Calculated properties

A surface Co atom (bonded to 9 Co, and to Cl of the adsorbate; level with the adsorbate-free surface's top heavy atom; one of 8 alike) beside reacted WCl6 (split into Cl4W (on Co) and 2 × Cl (on Co)) on bare Co(0001) surface (coverage 1.19 per nm²) was studied in r2SCAN ΔSCF on r2SCAN+rVV10 geometries (remark: its lab check passed, but had no case like this; its calibration, in a metal, may not carry over; other products may be lower; about the mean of a spin-split line), where its core-level Co 2p3/2 binding energy (from the Fermi level, calibrated to one measured line) equals 778.23 eV.